{"formula": "aqueous cleavage of the Sn-O bond of Sn(CH3)(OH)2-OSn(OH)2CH3 (a cluster model of a tin-oxo resist) by water (helped by NH3)", "case": "explicit solvation by 3 extra waters, 1 molar etchant, hydrolytic mechanism", "xc": "PBE0-D3(BJ)/SMD//B3LYP-D4", "remark": "this method missed its lab check; includes the metal's uptake of water; the metal may hold too few waters; forms with a further bridge, which can be much lower, were left out", "relative Gibbs energy of the pre-reactive complex (25 °C, separated reactants as zero) [kJ mol⁻¹]": -30.2, "ΔG(separated reactants → TS) at 25 °C for Sn–O rupture [kJ mol⁻¹]": 8.0, "relative free energy of the product complex (PC) at 25 °C, with the sum of the isolated reactants set to zero [kJ mol⁻¹]": -14.7}
{"formula": "Ru", "sg": "Fm-3m, No. 225", "case": "pure shear stress on the (111) plane in the [11-2] direction", "xc": "r²SCAN", "remark": "past the first instability in r2SCAN", "elastic strain energy per atom at a shear strain of 10.5% [meV per atom]": 70.0, "elastic strain energy per atom at a shear strain of 14% [meV per atom]": 123.2, "elastic strain energy per atom at a shear strain of 17.5% [meV per atom]": 187.0, "elastic strain energy per atom at a shear strain of 21% [meV per atom]": 257.3, "elastic strain energy per atom at a shear strain of 24.5% [meV per atom]": 328.2}
{"formula": "CoAl", "sg": "Pm-3m, No. 221", "case": "random distribution of interstitial oxygen, 2.8 for every 100 sites of the host lattice, starting from ferromagnetic order", "xc": "r2SCAN on PBEsol geometries", "remark": "the interstitials may not be on their most stable site; this functional tends to overestimate metals' moments", "DOS at E_F [states/(eV atom)]": 0.27}
{"formula": "baddeleyite (ZrO2)", "case": "F_O-Si_Zr, defect charge +1, O site with CN = 3, C1 point symmetry", "xc": "HSE06 at r2SCAN's lattice", "average Si–O bond length over 3 bonds to the defect Si [angstrom]": 1.742, "average F–Zr bond length over 2 bonds to the defect F [angstrom]": 2.181}
{"formula": "amorphous GaZnO_x (Ga/Zn = 1/1)", "case": "O atom (bonded to 2 Ga and 1 Zn; 2.45 Å from the defect) at an O vacancy holding one H (charge +1; as H on metal; the missing O was bonded to 2 Ga and 1 Zn; nearest metals Ga at 1.8 Å, Ga at 1.9 Å, Zn at 2.6 Å, Zn at 2.9 Å and Ga at 3.3 Å)", "xc": "r²SCAN", "remark": "such values missed their lab check; a learned potential made the glass", "¹⁷O QCC (C_Q) [MHz]": 5.17, "quadrupole asymmetry parameter η": 0.32}
{"formula": "O vacancy holding one H in amorphous In-Sn oxide (In:Sn = 1:1)", "case": "averaged over sites, E_F = CBM, ½O2 and ½H2 references", "xc": "DD-PBE0", "remark": "a learned potential made the glass; not checked against measurements; some of its traps are shallow in r2SCAN, and may ionise in a larger cell; at some sites another trap is over 1 eV lower", "E_form, charge state -1 [eV]": 4.23}
{"formula": "reaction Si2H6* → 2 SiH3* on Co/Si-terminated CoSi(100) precovered with 3.2 Me-amd per nm²", "case": "1.56 nm² cell, Me-amd: N,N'-dimethylacetamidinate", "xc": "rev-vdW-DF2", "remark": "this method missed its lab check on clean surfaces' barriers; the layer has a lower arrangement that the search missed; the saddle has no imaginary mode on a rigid slab; the clean surface's cell may differ in width", "ΔE_a,app (covered − clean), with gas-phase reference states [eV]": 1.08}
{"formula": "the gas-phase reaction NiCp2 + H2O → NiCp(OH) + CpH", "xc": "transition-state theory on CCSD(T)//PBE0-D3(BJ)", "remark": "not checked against measurements; the program warned about an electronic state; the barrier from the reactants' complex may be much higher", "log10 of the pseudo-first-order rate coefficient (s⁻¹) at 200 °C under 100 Pa of the co-reactant": -10.9, "log10 of the pseudo-first-order rate coefficient (s⁻¹) at 300 °C under 100 Pa of the co-reactant": -8.4, "log10 of the pseudo-first-order rate coefficient (s⁻¹) at 400 °C under 100 Pa of the co-reactant": -6.6}
{"formula": "Ge4Se3S", "sg": "P-1, No. 2", "case": "Mn_i, chemically ordered alloy, elemental reservoirs (Δμ_i = 0 for all species)", "xc": "HSE", "remark": "a lower state may be missing; a hybrid suits this metal reservoir poorly; not checked against measurements", "ΔH_f (E_F = E_VBM + E_g/2) [eV]": 0.07, "thermodynamically stable charge state at E_F = E_VBM + E_g/2 [e]": 2, "E_f(q = +2, E_F = E_VBM) [eV]": -1.40, "E_f(q = +1, E_F = E_VBM) [eV]": -0.51, "E_f(q = 0, E_F = E_VBM) [eV]": 0.62}
{"formula": "gas-phase reaction of Ni(acac)2 with HCOOH giving Ni(HCOO)(acac) and acetylacetone (enol form)", "case": "Hacac: acetylacetone (enol), acac: acetylacetonate", "xc": "transition-state theory with Eckart tunneling on PBE0-D3(BJ)//ωB97X-D3(BJ) (ωB97X-V for some structures)", "remark": "the same calculation in ωB97M-V missed its lab check on rates; a ground state's spin is unsure; overstated, as the saddle lies below the reactants; another path may be far faster", "log₁₀ of the rate coefficient in cm³ molecule⁻¹ s⁻¹ at 100 °C in the high-pressure limit": -16.2, "log₁₀ of the rate coefficient in cm³ molecule⁻¹ s⁻¹ at 200 °C in the high-pressure limit": -15.9, "log₁₀ of the rate coefficient in cm³ molecule⁻¹ s⁻¹ at 300 °C in the high-pressure limit": -15.8, "log₁₀ of the rate coefficient in cm³ molecule⁻¹ s⁻¹ at 400 °C in the high-pressure limit": -15.6}
{"formula": "SnF4 surface with (001) orientation", "case": "reaction Sn* + 4 F* + 2 Hdmae(g) → Sn vacancy + SnF2(dmae)2(g) + 2 HF(g) (dmae = 2-dimethylaminoethoxide) at a top Sn atom (originally bonded to 6 F), 1.65 nm² surface cell", "xc": "RPBE//r2SCAN+rVV10", "remark": "r2SCAN+rVV10 missed its lab check on which materials etch", "overall reaction energy per removed atom [eV]": 1.27}
{"formula": "amorphous InGaO_x (In/Ga = 2/1)", "case": "O atom (neighbours Ga at 1.86 Å (which has 4 O), In at 2.16 Å (6 O), In at 2.16 Å (6 O)), sample from quench run 1, no defects, structurally rearranged to lower energy, line broadening of 1 eV, absolute energy scale set by the measured peak of ZnO", "xc": "r2SCAN with half a core hole", "remark": "not checked against measurements; a learned potential made the glass", "oxygen K-edge photoabsorption cross section at peak 1 of 5 [Mb]": 1.13, "O K-edge XANES peak height (absolute cross section, 2nd of 5 peaks) [Mb]": 0.74, "oxygen K-edge X-ray absorption cross section at peak 3 of 5 [Mb]": 0.97, "O K-edge XAS peak cross-section (peak 4 of 5) [Mb]": 0.61, "O K-edge XAS peak cross-section (peak 5 of 5) [Mb]": 0.59}
{"formula": "N diffusing outward at the Ti(0001) surface", "case": "1.9 N/nm², most stable site at 2.15–4.3 Å depth → most stable site at depth ≤ 2.15 Å", "xc": "RPBE on rescaled rev-vdW-DF2 geometries", "remark": "the same calculation in rev-vdW-DF2 missed its lab check; magnetic, but relaxed without spin", "overall activation barrier E_a (not ZPE-corrected) [eV]": 2.25}
{"formula": "clean Si(001)-2×1", "case": "band of the Sn-H stretch of SnH bonded to three Si (one mode per cell) at the reacting site after the step GeH4(g) → GeH3* + H* (at the two atoms of one dimer (bare Si and bare Sn)), 2.4 nm² cell", "xc": "GGA-PBEsol", "remark": "not checked against measurements; the product may have lower forms", "IR intensity per cell with the field normal to the surface [km/mol]": 28}
{"formula": "a shorted capacitor of polar (Pca21) HfO2 (001) between Ti-ended TiN(111) electrodes", "case": "8 cation planes thick, rock-salt TiN strained to fit the film, abrupt single-domain model, polarization counted from cubic fluorite", "xc": "LDA on r2SCAN+rVV10 geometries", "remark": "the same calculation in r2SCAN+rVV10 missed its lab check; includes any change in the interface's bonding", "change in electron Schottky barrier height on polarization reversal (P away from minus toward the electrode) [eV]": -0.14}
{"formula": "amorphous InGaO_x (In/Ga = 3/1)", "case": "O atom (neighbours Ga at 1.85 Å (which has 4 O), Ga at 1.88 Å (5 O), In at 2.30 Å (6 O), In at 2.44 Å (6 O)), no defects, quench #8, broadening = 1 eV, energy calibrated to expt. ZnO peak", "xc": "r2SCAN with a full core hole", "remark": "such values missed their lab check; a learned potential made the glass", "O K-edge onset energy (σ = 0.25 Mb) [eV]": 532.66, "O K-edge absorption centroid position in the 528–548 eV window [eV]": 538.91, "E_peak (O K-edge XAS, peak 1 of 4) [eV]": 534.3, "energy of the 2nd of 4 peaks in the O K-edge XANES [eV]": 538.2, "O K-edge XAS peak energy E_peak (3rd of 4) [eV]": 540.4, "energy position of peak 4 of 4 in the O K-edge X-ray absorption near-edge structure [eV]": 545.7}